Simulation summary

When a chlorine vacancy defect (VCl) in orthorhombic magnesium beryllium chloride (MgBeCl4) [Cmcm] is calculated with the study of a defect in DD-RSH-CAM (with r2SCAN+rVV10's lattice and size correction), the anion vacancy donor level below the conduction band minimum (DD-RSH-CAM) is 2.27 eV, the acceptor charge transition level (CTL) of the defect above EV in DD-RSH-CAM is 5.64 eV and the DD-RSH-CAM depth of the defect's deepest level from the nearer band edge is 2.27 eV.
When O vacancy in orthorhombic CaHfO3 [Pnma] is calculated with the study of a defect in DD-RSH-CAM (with r2SCAN's lattice and size correction), the anion vacancy donor level below the conduction band minimum (DD-RSH-CAM) is 2.18 eV and the DD-RSH-CAM depth of the defect's deepest level from the nearer band edge is 3.13 eV.
We ran the study of a defect in DD-RSH-CAM (in r2SCAN+rVV10's lattice) on a sulfur vacancy defect (VS) in cubic LaSCl [F-43m] and found that its anion vacancy donor level below the conduction band minimum (DD-RSH-CAM) is 0.70 eV and its DD-RSH-CAM depth of the defect's deepest level from the nearer band edge is 0.70 eV.
We ran the study of a defect in DD-RSH-CAM (with r2SCAN+rVV10's lattice and size correction) on a nitrogen vacancy defect (VN) in rhombohedral MgCN2 [R-3m] and found that its anion vacancy donor level below the conduction band minimum (DD-RSH-CAM) is 1.76 eV, its acceptor charge transition level (CTL) of the defect above EV in DD-RSH-CAM is 5.40 eV and its DD-RSH-CAM depth of the defect's deepest level from the nearer band edge is 1.76 eV.
We ran the study of a defect in DD-RSH-CAM (with r2SCAN's lattice and size correction) on an oxygen vacancy defect (VO) in rhombohedral neodymium aluminum oxide (NdAlO3) [R-3c] (remark: 4f levels left out) and found that its anion vacancy donor level below the conduction band minimum (DD-RSH-CAM) is 2.52 eV and its DD-RSH-CAM depth of the defect's deepest level from the nearer band edge is 3.01 eV.
We ran the study of a defect in DD-RSH-CAM (with r2SCAN+rVV10's lattice and size correction) on a nitrogen vacancy defect (VN) in rhombohedral CaCN2 [R-3m] and found that its anion vacancy donor level below the conduction band minimum (DD-RSH-CAM) is 1.45 eV, its acceptor charge transition level (CTL) of the defect above EV in DD-RSH-CAM is 5.51 eV and its DD-RSH-CAM depth of the defect's deepest level from the nearer band edge is 1.45 eV.
We ran the study of a defect in DD-RSH-CAM (with r2SCAN's lattice and size correction) on O vacancy in AcOCl [P4/nmm] and found that its anion vacancy donor level below the conduction band minimum (DD-RSH-CAM) is 1.79 eV and its DD-RSH-CAM depth of the defect's deepest level from the nearer band edge is 3.06 eV.